Computed values

Crystal  Space group  System  Functional  Remark  V/N [Å^3/atom]
Co₂RhRu  #65  +0.8% (001) biaxial strain  r2SCAN+rVV10  doubtful  12.8